Computed values

crystal & symmetry & functional & bulk modulus [GPa] \\
\hline
Ca$_{2}$In$_{2}$S$_{5}$ & P-3m1, no. 164 & PET-MAD-S 1.6+D3(BJ) (machine-learned potential) & 42 \\
Hf$_{2}$TiFe$_{6}$Sn$_{3}$ & Immm, no. 71 & PBEsol & 200 \\
Co$_{5}$In$_{3}$ & Im-3m, no. 229 & PBEsol & 160 \\
Cs$_{2}$TlInBr$_{4}$ & P2/m, no. 10 & MACE-MPA-0 (machine-learned potential) & 13 \\